Calculated properties

[r2SCAN+rVV10] SrCaMgCl₆ in P3̄1c: first-neighbor distance r(Mg–Cl) = 2.51 Å, first-neighbor distance r(Ca–Cl) = 2.71 Å, first-neighbor distance r(Sr–Cl) = 2.90 Å
[r2SCAN] Na2Zn(PO4)(OH) in P21/c: first-neighbor distance r(H–O) = 0.98 Å, first-neighbor distance r(P–O) = 1.52 Å, first-neighbor distance r(Zn–O) = 1.93 Å, first-neighbor distance r(Na–O) = 2.28 Å
[r2SCAN] YRh₄In in F4̄3m: shortest Rh–Rh bond length = 2.60 Å, first-neighbor distance r(Rh–In) = 3.07 Å, first-neighbor distance r(Y–Rh) = 3.07 Å
[r2SCAN+rVV10] Cs₂Rb₅O₂Br₃ in I4/mmm: first-neighbor distance r(Cs–O) = 2.69 Å, first-neighbor distance r(Rb–O) = 2.72 Å, first-neighbor distance r(Rb–Br) = 3.57 Å
[r2SCAN] AgSnNb2S4 in P-3m1: first-neighbor distance r(Ag–S) = 2.39 Å, first-neighbor distance r(Nb–S) = 2.48 Å, first-neighbor distance r(Sn–S) = 2.81 Å
[r2SCAN] Hf₂TiCo₂Pd₂As₄ in Pm: first-neighbor distance r(Co–As) = 2.30 Å, first-neighbor distance r(Pd–As) = 2.49 Å, first-neighbor distance r(Ti–As) = 2.54 Å, first-neighbor distance r(Hf–As) = 2.70 Å
[r2SCAN+rVV10] Ba₃Sc₂Bi₄ in C2/m: first-neighbor distance r(Sc–Bi) = 2.79 Å, first-neighbor distance r(Ba–Bi) = 3.47 Å
[r2SCAN+rVV10] C12H19NO3 in P1: first-neighbor distance r(H–O) = 0.99 Å, first-neighbor distance r(H–N) = 1.05 Å, first-neighbor distance r(C–H) = 1.08 Å, first-neighbor distance r(C–O) = 1.25 Å, shortest C–C bond length = 1.39 Å
[r2SCAN] Mn₆Ga₂CN in Fm3̄m: first-neighbor distance r(Mn–C) = 1.97 Å, first-neighbor distance r(Mn–N) = 1.99 Å, first-neighbor distance r(Mn–Ga) = 2.80 Å
[r2SCAN] CaRuO₄F in C2/m: first-neighbor distance r(Ru–O) = 1.70 Å, first-neighbor distance r(Ca–F) = 2.16 Å
[r2SCAN+rVV10] C11H12ClNO4 in P-1: first-neighbor distance r(H–O) = 0.97 Å, first-neighbor distance r(H–N) = 1.05 Å, first-neighbor distance r(C–H) = 1.08 Å, first-neighbor distance r(C–O) = 1.24 Å, first-neighbor distance r(C–N) = 1.33 Å, shortest C–C bond length = 1.37 Å
[r2SCAN] La8AuAl2 in C2/m: first-neighbor distance r(La–Au) = 3.14 Å, first-neighbor distance r(La–Al) = 3.24 Å
[r2SCAN+rVV10] Ba3ZrS5 in I4/mcm: first-neighbor distance r(Zr–S) = 2.37 Å, first-neighbor distance r(Ba–S) = 3.06 Å
[r2SCAN+U] Ag₂MnPdCl₆ in R3: first-neighbor distance r(Mn–Cl) = 2.51 Å, first-neighbor distance r(Pd–Cl) = 2.53 Å, first-neighbor distance r(Ag–Cl) = 2.60 Å
[r2SCAN] PaPuMoO₆ in P3̄1c: first-neighbor distance r(Mo–O) = 2.07 Å, first-neighbor distance r(Pa–O) = 2.19 Å, first-neighbor distance r(Pu–O) = 2.31 Å
[r2SCAN] K₃SrCm₂O₆ in C2/m: Cm–O nearest-neighbor distance = 2.27 Å, first-neighbor distance r(Sr–O) = 2.50 Å, first-neighbor distance r(K–O) = 2.69 Å
[r2SCAN] Ba₅PdN in C2/c: first-neighbor distance r(Ba–N) = 2.48 Å, first-neighbor distance r(Ba–Pd) = 3.15 Å
[r2SCAN+U] Mg₃Fe₂O₅ in P1̄: first-neighbor distance r(Mg–O) = 2.08 Å, first-neighbor distance r(Fe–O) = 2.10 Å
[r2SCAN] V₆FeAl in Amm2: shortest V–V bond length = 2.52 Å, first-neighbor distance r(V–Fe) = 2.56 Å, first-neighbor distance r(V–Al) = 2.57 Å
[r2SCAN] Y₄RhSn₈ in Pmm2: first-neighbor distance r(Rh–Sn) = 2.54 Å, shortest Sn–Sn bond length = 2.92 Å, first-neighbor distance r(Y–Sn) = 3.17 Å
[r2SCAN] BiCu₇O₁₂ in Im3̄: first-neighbor distance r(Cu–O) = 1.85 Å, first-neighbor distance r(Bi–O) = 2.59 Å
[r2SCAN+rVV10] Rb₂KAg₃Bi₂ in R3̄m: first-neighbor distance r(Ag–Bi) = 2.80 Å, first-neighbor distance r(Rb–Bi) = 3.63 Å, first-neighbor distance r(K–Bi) = 4.03 Å
[r2SCAN+rVV10] C₁₉H₁₅OP in P1̄: first-neighbor distance r(C–H) = 1.08 Å, first-neighbor distance r(C–O) = 1.22 Å, shortest C–C bond length = 1.38 Å, first-neighbor distance r(C–P) = 1.83 Å
[r2SCAN] Li6Gd(BO3)3 in P21/c: first-neighbor distance r(B–O) = 1.35 Å, first-neighbor distance r(Li–O) = 1.85 Å, first-neighbor distance r(Gd–O) = 2.32 Å
[r2SCAN] Y₄Co₂In₅ in P2/m: shortest Co–Co bond length = 2.37 Å, first-neighbor distance r(Y–Co) = 2.86 Å, first-neighbor distance r(Co–In) = 2.93 Å, shortest In–In bond length = 3.00 Å
[r2SCAN+U] CeU₂O₇ in C2/m: first-neighbor distance r(U–O) = 2.07 Å, first-neighbor distance r(Ce–O) = 2.29 Å
[r2SCAN] Ni₁₃Pt₃ in Amm2: shortest Ni–Ni bond length = 2.45 Å, first-neighbor distance r(Ni–Pt) = 2.49 Å
[r2SCAN+rVV10] RbCdIn₂Br₅ in I4/mcm: first-neighbor distance r(Cd–Br) = 2.61 Å, first-neighbor distance r(In–Br) = 3.20 Å, first-neighbor distance r(Rb–Br) = 3.53 Å
[r2SCAN] Na₃BP₂O₈ in C2/c: first-neighbor distance r(B–O) = 1.46 Å, first-neighbor distance r(P–O) = 1.50 Å, first-neighbor distance r(Na–O) = 2.24 Å
[r2SCAN] Ti₃Ru₄Si in R3̄m: first-neighbor distance r(Ti–Ru) = 2.57 Å, first-neighbor distance r(Ru–Si) = 2.62 Å
[r2SCAN] SrNiGa₃ in Cmcm: first-neighbor distance r(Ni–Ga) = 2.41 Å, first-neighbor distance r(Sr–Ga) = 3.14 Å
[r2SCAN] CdB2O2(OH)4 in C2/c: first-neighbor distance r(H–O) = 0.97 Å, first-neighbor distance r(B–O) = 1.46 Å, first-neighbor distance r(Cd–O) = 2.30 Å